Computed values

| Formula | System | Functional | Remark | Gain in integrated IR intensity per cell, taken as that of one line of matching height [km/mol] |
|---|---|---|---|---|
| Si(001)-(2×1):H surface (termination intact outside the sites involved) | gain peak (mostly the symmetric Si-H stretch of SiH3 bonded to Ge) in the infrared difference spectrum (after less before, reacting groups only, field normal to the surface, 20 cm-1 line width) of the step Si2H6(g) → SiH3* + SiH3* (at the two atoms of one dimer (bare Si and bare Ge)), simulation cell of 2.4 nm² | r²SCAN+rVV10 | not checked against measurements; this method's intensities are noisy on Si and Ge, and weak ones by twofold or more; the product may have lower forms | 38 |
| α-cristobalite SiO2(101) surface with 4.9 single silanol groups per nm² | gain peak (mostly the C-C stretch of CH3 bonded to C) in the infrared difference spectrum (after less before, reacting groups only, field normal to the surface, 20 cm-1 line width) of the step O-H* + Hf(NEtMe)4 → O-Hf(NEtMe)3* + HNEtMe, simulation cell of 1.6 nm² | r²SCAN+rVV10 | not checked against measurements; the product may have lower forms | 60 |